Simulation summary

(101) surface of α-cristobalite SiO₂ with 4.9 Q³ silanols/nm², band of the antisymmetric C-H stretch of CH3 bonded to C (4 modes per cell) at the reacting site after the step O-SiMe3* + SiH2(NEt2)2 → O-SiH2(NEt2)* + SiMe3(NEt2) (earlier: SiMe3(NMe2) binds at O-H and loses NMe2 as HNMe2), supercell cross-section 1.6 nm²
functional: GGA-PBEsol
remark: not checked against measurements; the product may have lower forms
infrared intensity (per cell, field normal to the surface): 16 km/mol